AlRe2 (space group I4/mmm, tetragonal), randomly placed Re atoms on Al sites, 19% of Al sites, equivalent to 6.2 per 100 total lattice sites
functional: DFT-PBEsol
density of states at the Fermi level: 0.45 states/(eV atom)

GaN (wurtzite, P6_3mc), σ = 0
functional: DFT-PBEsol
remark: not checked against measurements
electromechanical coupling kt²: 1.5 %

reaction AlH(acac)* → Al(acac)* + H* on Ru(0001), acac: acetylacetonate
functional: r2SCAN+rVV10//rev-vdW-DF2
remark: this method puts whole depositions too far uphill
reaction energy (each species adsorbed separately): -0.22 eV

Si segregated at the Σ7 (321)[-111] symmetric tilt grain boundary in fcc Ir, solute coverage of one atom per 0.83 nm²
functional: DFT-r2SCAN
remark: only its sign was checked against measurements
Rice-Wang change in the work of separation per solute atom (negative if embrittling) (solute at its most stable site on either fracture surface): -1.12 eV
change in the work of separation per area (solute at its most stable site on either fracture surface): -0.22 J/m²

interstitial H near the interface of orthorhombic Hf0.5Zr0.5O2(100) on amorphous SiO2, 4.1 Å into the orthorhombic Hf0.5Zr0.5O2 from interface 1, bonded to 1 O at charge +1, bonded to 1 Hf + 1 Zr at charge -1, Fermi level at the VBM of orthorhombic Hf0.5Zr0.5O2, against H2 molecules
functional: DFT-HSE06
remark: one site in one model; not checked against measurements
formation energy (charge +1): -2.74 eV
formation energy (charge -1): 5.08 eV

the gas-phase dissociative electron attachment e⁻ + GeH(OMe)2 → Ge(OMe)2⁻ + H
functional: ωB97M-V//ωB97X-D3(BJ)
remark: not checked against measurements
thermochemical threshold energy at 0 K: 0.82 eV

low-density amorphous InGaZnO4 (5.24 g/cm³), O atom (bonded to 1 Ga and 2 Zn; 3.61 Å from the defect) at an O vacancy holding two H (charge +2; as one H on metal and a hydroxyl; the missing O was bonded to 1 In, 1 Ga and 1 Zn; nearest metals Ga at 1.6 Å, Zn at 2.0 Å, Zn at 3.0 Å, In at 3.0 Å and In at 3.6 Å)
functional: LAK on r2SCAN geometries
remark: such values missed their lab check; a learned potential made the glass; the sign means little, as η is near 1
quadrupole coupling C_Q of ¹⁷O: 4.27 MHz

alpha-Bi2Pd (space group C2/m, monoclinic), relaxed using the r2SCAN functional, b the shortest axis and a the longest
functional: r2SCAN with spin–orbit coupling + Boltzmann transport with a constant mean free path
remark: not checked against measurements
transverse orbital magnetoresistance Δρ/ρ (averaged over three axes, with field times mean free path at 100 T nm): 1.7 %
transverse orbital magnetoresistance Δρ/ρ (averaged over three axes, with field times mean free path at 1000 T nm): 47 %
longitudinal orbital magnetoresistance Δρ/ρ (averaged over three axes, with field times mean free path at 100 T nm): 0.85 %
longitudinal orbital magnetoresistance Δρ/ρ (averaged over three axes, with field times mean free path at 1000 T nm): 27 %

amorphous InGaZnO_x (In/Ga/Zn molar ratio 1/1/2), O atom (neighbours Zn at 1.90 Å (which has 4 O), Zn at 1.94 Å (4 O), Zn at 2.06 Å (4 O), In at 2.28 Å (4 O); 3.19 Å from the defect) at an O vacancy holding one H (charge 0; as H on metal; the missing O was bonded to 1 In and 2 Zn; nearest metals In at 1.6 Å, Zn at 2.2 Å, Zn at 2.4 Å, Zn at 3.1 Å and Ga at 3.4 Å)
functional: HSE06 on r2SCAN geometries
remark: not checked against measurements; a learned potential made the glass; it may ionize in a larger cell; this form is never the stable one in HSE06
isotropic ¹⁷O hyperfine coupling: -65.0 MHz
principal ¹⁷O hyperfine value (smallest in size): -48.7 MHz
principal ¹⁷O hyperfine value (middle in size): -48.9 MHz
principal ¹⁷O hyperfine value (largest in size): -97.3 MHz

the gas-phase reaction Ga(NEtMe) → GaH + MeN=CHMe
functional: CCSD(T)//PBE0-D3(BJ)
remark: not checked against measurements
reaction enthalpy at 298 K: 157.7 kJ/mol

associated pair of B-on-Al and Sc-on-Al defects in wurtzite AlN, located at the 180° domain wall with wall plane (21-30), array of kinks spaced 2.5 cells apart on an IDB*, wall moves as the kinks move, defect of charge 0 with its members at (0.333, 0.667, 0) and (-0.667, -0.333, 0) of the non-polar parent cell, wall area 82 Å²/defect
functional: r2SCAN+rVV10
shortest bond of B (at its best place at the wall): 1.61 Å
Bader charge of B (at its best place at the wall): 2.21 e
shortest bond of Sc (at its best place at the wall): 2.03 Å
Bader charge of Sc (at its best place at the wall): 1.89 e
shortest bond of B (in its preferred domain): 1.62 Å
Bader charge of B (in its preferred domain): 2.19 e

amorphous-state HfF4, ligand transfer F* + SiCl4 → Cl* + SiFCl3, which hands Cl to a top Hf atom (originally bonded to 6 F), 1.39 nm² surface cell
functional: RPBE//r2SCAN+rVV10
remark: r2SCAN+rVV10 missed its lab check on barriers; one site of one small amorphous model
activation barrier (from the adsorbed state): 1.03 eV
transition-state energy (relative to the separated reactants): 1.35 eV
reverse barrier (from the adsorbed products): 0.86 eV
overall barrier (largest rise from any state to a later one, desorption included): 1.35 eV

gas-phase reaction e + GaH2(NH2) → GaH(NH2) + H⁺ + 2e
functional: CCSD(T)//ωB97X-D3(BJ)
remark: not checked against measurements
thermochemical threshold energy at 0 K: 17.11 eV

bond scission of adsorbed SiOH that gives OH* and Si* on tungsten (110)
functional: harmonic transition-state theory on optB88-vdW//rev-vdW-DF2
remark: the same calculation in rev-vdW-DF2 missed its lab check on barriers
log10 of the forward rate constant in s⁻¹ (200 °C): 4.0
log10 of the forward rate constant in s⁻¹ (300 °C): 5.4
log10 of the forward rate constant in s⁻¹ (400 °C): 6.4
log10 of the backward rate constant in s⁻¹ (300 °C, per site at unit coverages): 5.0

gas-phase dissociative electron attachment e⁻ + SiH2Me2 → SiH2Me + CH3⁻
functional: ωB97M-V//ωB97X-D3(BJ)
remark: not checked against measurements
thermochemical threshold energy at 0 K: 3.84 eV

Ge(100)-(2×1):H with one H per dimer atom, etch step (*Ge)2(*GeH)GeH + HBr(g) → (*Ge)2(*GeH)GeBr + H2(g) (HBr replacing H), 1.28 nm² surface cell
functional: transition-state theory on r2SCAN+rVV10
remark: this method missed its lab check on barriers; a lower path may exist
log10 of the rate of crossing the barrier in s⁻¹ (from the gas at 1 Torr, per free site, 25 °C): -11.5
log10 of the rate of crossing the barrier in s⁻¹ (from the gas at 1 Torr, per free site, 250 °C): -5.1
log10 of the rate of crossing the barrier in s⁻¹ (from the gas at 1 Torr, per free site, 600 °C): -1.5
log10 of the rate constant of crossing the barrier in s⁻¹ (from the adsorbed state, 25 °C): -5.1
log10 of the rate constant of crossing the barrier in s⁻¹ (from the adsorbed state, 250 °C): 2.6

SiF3I* on the Ni-terminated δ-Ni2Si(100) surface (axes b < a < c)
functional: detailed balance with unit sticking on r2SCAN+rVV10//rev-vdW-DF2
remark: the same calculation in rev-vdW-DF2 missed its lab check on binding energies
log10 of the desorption rate constant in s⁻¹ (200 °C): 6.7
log10 of the desorption rate constant in s⁻¹ (300 °C): 8.3
log10 of the desorption rate constant in s⁻¹ (400 °C): 9.4

In-Ga-O in the amorphous phase (In:Ga at. ratio 1:5), O atom (bonded to 1 In and 2 Ga at 1.84 to 2.19 Å), defect-free, melt-quenched sample 1
functional: LAK on r2SCAN geometries
remark: such values missed their lab check; a learned potential made the glass
quadrupole coupling C_Q of ¹⁷O: 4.54 MHz

Te adatom on free-standing monolayer 2H-MoTe2
functional: DFT-HSE06
remark: not checked against measurements
binding energy of the free neutral atom to the sheet (positive if bound): 1.06 eV

SiH3OCH(CH2N(CH3)2)(CH3) adsorbed on Si-terminated NiSi2(111)
functional: RPBE//rev-vdW-DF2
remark: the same calculation in rev-vdW-DF2 missed its lab check; some starts fell apart, so it may be short-lived
adsorption energy (negative if bound): 0.47 eV
formation energy (against CH4(g), NH3(g), H2O(g), SiH4(g) and H2(g)): 5.73 eV

P42/mnm phase of SnO2 containing 1.1×10²¹ molybdenum atoms per cm³ in place of 4.17% of its tin atoms, periodically repeated neutral dopants, lattice constants fixed at the undoped r2SCAN values, no SOC
functional: TASK on r2SCAN geometries
remark: not checked against measurements
share of the conduction band edge on Mo: 0.7 %
spin splitting of the conduction band edge (minority minus majority): 0.025 eV

wurtzite-structure AlN with 16.7% of its cation sites occupied by Sc, (0001) film, -3% biaxial strain, one Al40Sc8N48 SQS, lowest-barrier unconstrained switching path found, 48 f.u.
functional: r2SCAN+rVV10
volume per cation site (at the transition state): 21.76 Å³
c/a ratio (at the transition state): 1.712
calculated band gap (at the transition state): 3.97 eV

bond scission of adsorbed MoO(OH)I2 that gives MoO2I2* and H* on molybdenum (321)
functional: harmonic transition-state theory on rev-vdW-DF2
remark: this method missed its lab check on barriers; the barrier may be far too high, as the path may not begin at the reactant's lowest pose
log10 of the backward rate constant in s⁻¹ (300 °C, per site at unit coverages): 0.3

NbN/Hf0.5Zr0.5O2/NbN capacitor (polar Pca2_1 (001) film, (110) electrodes, short-circuited), tFE = 8 cation layers, ordered cations, B1-NbN strained to the FE lattice, abrupt monodomain model, P vs. cubic fluorite
functional: r2SCAN+rVV10
remark: not checked against measurements
out-of-plane electric field in the film (negative if it opposes the polarization): -7.6 MV/cm

CO on the Al-terminated (100) surface of RuAl precovered with 5.6 C/nm², surface cell area 1.07 nm²
functional: r2SCAN+rVV10//rev-vdW-DF2
remark: the same calculation in rev-vdW-DF2 missed its lab check on clean surfaces; the surface itself rearranges
adsorption energy (negative if bound): -1.25 eV
change in adsorption energy from the clean surface (positive if weaker): -0.39 eV

gaseous Sn(vinyl)2, name: divinyltin
functional: r2SCAN-D4//ωB97X-D3(BJ)
remark: not checked against measurements
vertical ionization energy: 7.93 eV
adiabatic ionization energy: 7.59 eV
vertical electron affinity: 1.08 eV
adiabatic electron affinity: 1.24 eV
anion vertical detachment energy: 1.21 eV

isolated system of one neutral palladium atom and one neutral cesium atom, lowest state found, φ defined by V(r) = (Z_1Z_2e²/4πε_0r)φ(r)
functional: scalar-relativistic r2SCAN
remark: not checked against measurements
screening function (2.4 Å apart): -0.000122

Ba dissolved interstitially in low-k organosilicate glass (SiCOH) with two CH3 groups for every three Si, midgap Fermi level
functional: PBEsol on r2SCAN geometries
remark: not checked against measurements; the glass is a bond-switching model
most stable charge state: 2 e

H + Al(CH3)2Cl → HCl + Al(CH3)2 (abstraction, gas phase)
functional: r2SCAN-D4//ωB97X-D3(BJ)
reaction enthalpy at 298 K: 80.3 kJ/mol

amorphous InGaZnO_x (In/Ga/Zn molar ratio 10/1/1), O atom (bonded to 4 In; 2.80 Å from the defect) at an O vacancy holding two H (charge +2; as one H on metal and a hydroxyl; the missing O was bonded to 2 In, 1 Ga and 1 Zn; nearest metals In at 2.1 Å, Zn at 2.2 Å, In at 2.2 Å, Ga at 2.4 Å and Ga at 3.7 Å)
functional: DFT-r2SCAN
remark: such values missed their lab check; a learned potential made the glass
quadrupole coupling C_Q of ¹⁷O: 2.79 MHz
field-gradient asymmetry η: 0.53

clean monoclinic HfO2(-111), ordered monolayer of the phosphonic acid C8H19O3P (R-PO(OH)2 → RPO3H* + H*, R = octyl, H* on a surface anion), 2-molecule cell, 4.58 molecules/nm²
functional: r2SCAN+rVV10 on rev-vdW-DF2 geometries
remark: this kind of calculation missed its lab check; such changes were mostly too negative; a proton has passed between the heads, so the equation gives their average form
change in work function on coating (the step in the vacuum level, with no band bending): -1.37 eV

double-layer α-In2Se3 with an AcBbA lower layer (4-fold side up) and a BcCaB upper layer (4-fold side down), +4% equibiaxial strain, bottom-up stacking notation, uppercase anions
functional: HSE06 on r2SCAN+rVV10 geometries
remark: not checked against measurements
valence band maximum relative to the vacuum above (at 0.41 of the way from Γ to M): -7.099 eV
share of the valence band maximum on layer 1 from the bottom: 99 %
share of the valence band maximum on layer 2 from the bottom: 1 %
conduction band minimum relative to the vacuum above (at Γ): -6.021 eV
share of the conduction band minimum on layer 1 from the bottom: 46 %
share of the conduction band minimum on layer 2 from the bottom: 55 %